Computed values

Q: What does DFT-HSE06 give for CsNaSn<sub>2</sub>Sb<sub>2</sub> (R-3m, No. 166)?
A: The computed direct band gap is 0.60 eV.

Task: estimate the DFT-HSE06 result for GaAlTeO<sub>6</sub> (P4<sub>2</sub>nm, No. 102).
Answer: computed direct band gap 3.84 eV, computed energy gap including spin-orbit interaction 3.85 eV, theoretical density 5.94 g/cm3 and formation energy with respect to competing phases 3 meV per atom

Task: estimate the DFT-HSE06 result for CaCdS<sub>2</sub> (R-3m, No. 166).
Answer: computed direct band gap 3.66 eV

Task: estimate the DFT-HSE06 result for KNaLiP<sub>7</sub> (P-1, No. 2).
Answer: computed direct band gap 2.73 eV

Q: What does HSE06+D3 give for Mg<sub>3</sub>SnGe<sub>2</sub>S<sub>6</sub> (P-3m1, No. 164)?
A: The computed direct band gap is 0.74 eV, the theoretical density is 3.94 g/cm3 and the formation energy with respect to competing phases is 107 meV per atom.

Task: estimate the DFT-HSE06 result for MgCdGe<sub>2</sub>As<sub>4</sub> (I-4, No. 82).
Answer: computed direct band gap 1.11 eV

Q: What does r2SCAN0 give for K<sub>2</sub>Hf<sub>3</sub>O<sub>6</sub>(O<sub>2</sub>) (Pmmn, No. 59)?
A: The computed direct band gap is 4.99 eV, the theoretical density is 5.49 g/cm3 and the formation energy with respect to competing phases is 110 meV per atom.

Q: What does DFT-HSE06 give for NF<sub>3</sub> (I-43m, No. 217)?
A: The computed direct band gap is 8.65 eV.

Task: estimate the DFT-HSE06 result for MgAs2O6 (P-31m).
Answer: computed direct band gap 5.41 eV

Q: What does r2SCAN+rVV10 give for GeSi<sub>3</sub> (P-4m2, No. 115)?
A: The computed direct band gap is 0.80 eV.

Task: estimate the DFT-HSE06 result for Li<sub>2</sub>MgNb<sub>4</sub>O<sub>8</sub> (R-3m, No. 166).
Answer: computed direct band gap 2.50 eV, theoretical density 5.63 g/cm3 and formation energy with respect to competing phases 35 meV per atom

Task: estimate the DFT-r2SCAN result for NaSrBi (P-62m, No. 189).
Answer: computed direct band gap 0.79 eV

Q: What does r2SCANh give for LiCa<sub>2</sub>BiTi<sub>4</sub>O<sub>12</sub> (P4<sub>2</sub>mc, No. 105)?
A: The computed direct band gap is 2.80 eV, the computed energy gap including spin-orbit interaction is 2.77 eV, the theoretical density is 5.08 g/cm3 and the formation energy with respect to competing phases is 41 meV per atom.

Q: What does DFT-HSE06 give for Hf2Ti3GeO12 (P-1)?
A: The computed direct band gap is 4.72 eV.

Q: What does DFT-HSE06 give for BeSi<sub>2</sub>O<sub>5</sub> (Ccc2, No. 37)?
A: The computed direct band gap is 8.04 eV.

Task: estimate the DFT-HSE06 result for RbTlIn<sub>2</sub>TeSe<sub>3</sub> (C2, No. 5).
Answer: computed direct band gap 2.75 eV